Crystal & System & Functional & Remark & Enthalpy at 298 K relative to the separated reactants [kJ/mol] \\
\hline
prereactive complex for Mo(CO)₅(g) + SiH₃NHSiH₃(g) → MoH(N(SiH₃)₂)(CO)₅(g) & singlet; second reactant: a molecular model of an imide bridge; surface modeled: silicon nitride & PW6B95-D3(BJ)//ωB97X-D3(BJ) & not checked against measurements & -97.5 \\
reactant complex of the gas-phase abstraction Ru(cymene)(chd) + H → Ru(cyclo[C(C(CH3)2)CHCHC(CH3)CHCH])(chd) + H2 & doublet; chd: 1,3-cyclohexadiene, cymene: p-cymene & ωB97M-V//ωB97X-D3(BJ) & not checked against measurements & -80.3 \\
reactant complex of the gas-phase reaction Hf(CH3O)3Cp + Si(OH)(NH2)3 → Hf(OSi(NH2)3)(CH3O)2Cp + CH3OH & singlet; second reactant: a molecular model of a silanol on nitride; surface modeled: silicon nitride & r²SCAN-D4//ωB97X-D3(BJ) & not checked against measurements & -57.4 \\
an intermediate of the gas-phase ligand exchange TiBr4 + BCl3 → TiBr3Cl + BBrCl2 & singlet, with both the old and the new bonds & PW6B95-D3(BJ)//ωB97X-D3(BJ) & not checked against measurements & 34.3 \\